Calculated properties

Within r2SCAN, TiNb3Ru4 (space group P4/mmm) is found to have a density of states within about 0.2 eV of the Fermi level of 1.063 states/eV per atom.

ScAuGe (space group P63mc) was studied in PBE (remark: doubtful), where its density of states within about 0.2 eV of the Fermi level equals 0.178 states/eV per atom.

Mg5In (space group R32) (on the lattice of Mg5Au) was studied in WC (remark: doubtful), where its density of states within about 0.2 eV of the Fermi level equals 0.397 states/eV per atom.

Within PBE, Co4GeSi (space group P-6m2) is found to have a density of states within about 0.2 eV of the Fermi level of 1.022 states/eV per atom.

Within SCAN, Ni2Cu3 (space group C2/m) (remark: doubtful) is found to have a density of states within about 0.2 eV of the Fermi level of 0.726 states/eV per atom.

Within r2SCAN, monoclinic Ru2Rh (space group C2/c, monoclinic) (+2.4% uniaxial strain along [001]) is found to have a density of states within about 0.2 eV of the Fermi level of 0.860 states/eV per atom, an energy relative to the unstrained cell of 8.908 meV/atom and a uniaxial stress, positive in tension of 8.788 GPa.

Within LDA, rhombohedral Sn3Ge6Si (space group R3m, rhombohedral) is found to have a density of states within about 0.2 eV of the Fermi level of 0.040 states/eV per atom.

Within rev-vdW-DF2, tetragonal Sr2TiRuO6 (space group I4/m, tetragonal) is found to have a density of states within about 0.2 eV of the Fermi level of 0.276 states/eV per atom, a spin polarisation near the Fermi level of -66.01 % and a largest spin moment on one atom of 1.373 μB.

trigonal NbAlN2 (space group P-3m1, trigonal) (+2.4% biaxial strain in the (0001) plane, other dimensions held) was studied in LDA, where its density of states within about 0.2 eV of the Fermi level equals 0.282 states/eV per atom, its mean Fermi velocity equals 4.395 10⁵ m/s, its energy relative to the unstrained cell equals 22.62 meV/atom and its mean in-plane stress, positive in tension equals 15.43 GPa.

rhombohedral Hg2SSe (space group R-3m, rhombohedral) was studied in r2SCAN, where its density of states within about 0.2 eV of the Fermi level equals 0.450 states/eV per atom and its mean Fermi velocity equals 4.874 10⁵ m/s.

L12 TiRh3 was studied in PBE, where its density of states within about 0.2 eV of the Fermi level equals 0.922 states/eV per atom, its shear modulus (Hill average) equals 126.5 GPa, its Young's modulus (Hill average) equals 321.1 GPa, its elastic constant C11 equals 341.3 GPa, its elastic constant C12 equals 176.8 GPa and its elastic constant C44 equals 168.9 GPa.

hexagonal Sc2AlBi3 (space group P-6m2, hexagonal) was studied in PBE, where its density of states within about 0.2 eV of the Fermi level equals 0.393 states/eV per atom.

Within PBEsol, HfCoNiSi2 (space group I-4m2) (+1.5% biaxial strain in the (100) plane, other dimensions held) is found to have a density of states within about 0.2 eV of the Fermi level of 0.675 states/eV per atom, a spin polarisation near the Fermi level of 5.54 %, a largest spin moment on one atom of 0.377 μB, an energy relative to the unstrained cell of 7.729 meV/atom and a mean in-plane stress, positive in tension of 6.287 GPa.

RhPt (space group R-3m) was studied in PBE, where its density of states within about 0.2 eV of the Fermi level equals 1.773 states/eV per atom and its mean Fermi velocity equals 4.083 10⁵ m/s.

hexagonal HfZrN2 (space group P-6m2, hexagonal) was studied in PBE, where its density of states within about 0.2 eV of the Fermi level equals 0.274 states/eV per atom and its mean Fermi velocity equals 5.801 10⁵ m/s.

Within r2SCAN, tetragonal MoNi (space group P4/mmm, tetragonal) (+1.6% biaxial strain in the (001) plane) is found to have a density of states within about 0.2 eV of the Fermi level of 0.956 states/eV per atom, a mean Fermi velocity of 4.064 10⁵ m/s, an energy relative to the unstrained cell of 6.431 meV/atom and a mean in-plane stress, positive in tension of 5.510 GPa.

Experiment gives Ni3Fe (Cu3Au type, Pm-3m) an ordered moment of 2.97 μB (for Fe, ordered, neutron diffraction). Ni3Fe (space group P2/m) was studied in PBE, where its density of states within about 0.2 eV of the Fermi level equals 1.058 states/eV per atom, its spin polarisation near the Fermi level equals -70.53 % and its largest spin moment on one atom equals 2.638 μB.

Within PBE, orthorhombic VTiGe2 (space group Cmmm, orthorhombic) (on the lattice of HfTiGe2) is found to have a density of states within about 0.2 eV of the Fermi level of 0.910 states/eV per atom and a mean Fermi velocity of 2.559 10⁵ m/s.

cubic manganese metal (space group Fm-3m, cubic) was studied in LDA, where its density of states within about 0.2 eV of the Fermi level equals 1.439 states/eV per atom and its mean Fermi velocity equals 4.189 10⁵ m/s.

Within PBEsol, hcp rhenium (space group P63/mmc, hexagonal) is found to have a density of states within about 0.2 eV of the Fermi level of 0.807 states/eV per atom.

Within rev-vdW-DF2, hexagonal WCrP2Cl2 (space group P-6m2, hexagonal) (at 0.5 GPa) is found to have a density of states within about 0.2 eV of the Fermi level of 0.828 states/eV per atom.

Within PBE, BaHgPb (space group C2/m) (+4.5% biaxial strain in the (001) plane) (remark: doubtful) is found to have a density of states within about 0.2 eV of the Fermi level of 0.298 states/eV per atom.

orthorhombic PbSi3C2Ge2 (space group Cmm2, orthorhombic) (-2% uniaxial strain along [001]) was studied in PBE, where its density of states within about 0.2 eV of the Fermi level equals 0.316 states/eV per atom, its energy relative to the unstrained cell equals 1.939 meV/atom and its uniaxial stress, positive in tension equals -1.733 GPa.

L10-ordered MnGa was studied in PBE, where its density of states within about 0.2 eV of the Fermi level equals 0.476 states/eV per atom, its mean Fermi velocity equals 5.171 10⁵ m/s, its spin polarisation near the Fermi level equals -27.69 % and its largest spin moment on one atom equals 2.533 μB.

orthorhombic CoNi3O4 (space group Cmmm, orthorhombic) (+3% uniaxial strain along [001], other dimensions held) was studied in AM05, where its density of states within about 0.2 eV of the Fermi level equals 1.464 states/eV per atom, its spin polarisation near the Fermi level equals -55.43 % and its largest spin moment on one atom equals 2.531 μB.

Within PBE, a sheet of TaMoSe4 is found to have a density of states within about 0.2 eV of the Fermi level of 0.578 states/eV per atom.

Within PBEsol, monoclinic Sn2Si2Ge3C (space group Cm, monoclinic) is found to have a density of states within about 0.2 eV of the Fermi level of 0.190 states/eV per atom.

Within r2SCAN, tetragonal Fe5Pd2PtNi2 (space group P4mm, tetragonal) is found to have a density of states within about 0.2 eV of the Fermi level of 0.672 states/eV per atom, a spin polarisation near the Fermi level of -59.61 % and a largest spin moment on one atom of 3.228 μB.

monoclinic NbPtSe2Te2 (space group P2/m, monoclinic) (at 2 GPa) was studied in r2SCAN+rVV10, where its density of states within about 0.2 eV of the Fermi level equals 0.692 states/eV per atom.

Within LDA, Li4BaMgSi2 (space group Pmm2) (-3.6% biaxial strain in the (100) plane, other dimensions held) (remark: doubtful: the average over energy may be far from the value at the Fermi level itself, and can even change the other way) is found to have a density of states within about 0.2 eV of the Fermi level of 0.178 states/eV per atom.

trigonal Ge7C (space group P3m1, trigonal) was studied in LDA, where its density of states within about 0.2 eV of the Fermi level equals 0.103 states/eV per atom.

Within vdW-DF-C09, WMoS6 (space group P4/mmm) (at 4 GPa) (remark: doubtful) is found to have a density of states within about 0.2 eV of the Fermi level of 0.625 states/eV per atom.